Calculated properties

Compound & Symmetry & Method & Energy separation ΔE to the next valence band [eV] \\
\hline
C$_{2}$H$_{7}$N$_{7}$ & Pnma, orthorhombic & r2SCAN+rVV10 & 0.00 \\
(C3H6O)(Br2) & C2/c & r2SCAN+rVV10 & 0.04 \\
GeMg$_{6}$Pb$_{2}$ & Immm, orthorhombic & DFT-r2SCAN & 0.00 \\
Cs4H2BrCl & P2/m & r2SCAN+rVV10 & 0.09 \\
K5Y2Si4O13F & P21/m & DFT-r2SCAN & 0.01 \\
Br$_{4}$ClInK$_{4}$ & I4/m, tetragonal & r2SCAN+rVV10 & 1.78 \\
Br$_{6}$Li$_{2}$Pd & P$\bar{3}$1m, trigonal & r2SCAN+rVV10 & 0.00 \\
AtH$_{4}$P & P4/nmm, tetragonal & r2SCAN+rVV10 & 0.00 \\
Ag$_{2}$F$_{6}$Pt & P4$_{2}$/mnm, tetragonal & DFT-r2SCAN & 0.00 \\
ordered Mg$_{0.5}$Zn$_{0.5}$Te & Pmn2$_{1}$, orthorhombic & r2SCAN+rVV10 & 0.00 \\
Ag$_{2}$Br$_{2}$CsI & P2$_{1}$/m, monoclinic & r2SCAN+rVV10 & 0.12 \\
K2TeCl4 & I4/mmm & r2SCAN+rVV10 & 1.53 \\
F$_{8}$Ga$_{2}$Ti & C2/m, monoclinic & r2SCAN+U & 2.73 \\
C$_{16}$H$_{11}$BrO$_{2}$ & P$\bar{1}$, triclinic & r2SCAN+rVV10 & 0.37 \\
F$_{5}$Ta & Cc, monoclinic & r2SCAN+rVV10 & 0.00 \\
Cd5(BO3)3F & Cm & DFT-r2SCAN & 0.02 \\
K2Se2O7 & C2/c & DFT-r2SCAN & 0.00 \\
chalcopyrite CdGeAs2 & I-42d & r2SCAN+rVV10 & 0.15 \\
CaSe$_{6}$Sn$_{4}$ & P1, triclinic & r2SCAN+rVV10 & 0.24 \\
InO$_{2}$Tl & R$\bar{3}$m, rhombohedral & DFT-r2SCAN & 0.89 \\
Ga$_{2}$Na$_{8}$O$_{7}$ & P2$_{1}$/c, monoclinic & DFT-r2SCAN & 0.00 \\
O$_{8}$RbS$_{2}$Sc & P$\bar{3}$m1, trigonal & DFT-r2SCAN & 0.00 \\
Ca$_{3}$PSb & R3c, rhombohedral & r2SCAN+rVV10 & 0.31 \\
Ac$_{2}$K$_{3}$S$_{6}$Sc & C2/m, monoclinic & r2SCAN+rVV10 & 0.00 \\
ordered TlI$_{0.25}$Cl$_{0.75}$ & Cmmm, orthorhombic & r2SCAN+rVV10 & 0.11 \\
CaO$_{6}$TeTi & P$\bar{3}$1c, trigonal & DFT-r2SCAN & 0.00 \\
Cu$_{3}$In$_{3}$S$_{8}$Ta$_{2}$ & C2, monoclinic & DFT-r2SCAN & 0.17 \\
B$_{14}$Cl$_{2}$Li$_{10}$O$_{25}$ & F23, cubic & DFT-r2SCAN & 0.00 \\
Tl2TeO2F4 & C2/m & r2SCAN+rVV10 & 0.07 \\
HfO$_{9}$Si$_{3}$Sr & P$\bar{6}$c2, hexagonal & DFT-r2SCAN & 0.12 \\
K2Sb4S7 & C2/c & r2SCAN+rVV10 & 0.00 \\
AuBr$_{3}$Rb$_{4}$ & Cmmm, orthorhombic & r2SCAN+rVV10 & 0.85 \\